Simulation summary

rhombohedral InZr2(PO4)3 [R-3c] / DFT-r2SCAN / distance to the next valence band 0.00 eV
hexagonal Y3CuGeSe7 [P63] / DFT-r2SCAN / distance to the next valence band 0.00 eV
Mg9Si5 [R-3] / DFT-r2SCAN / distance to the next valence band 0.00 eV
monoclinic CsHgAsS3 [P21/c] / r2SCAN+rVV10 / distance to the next valence band 0.00 eV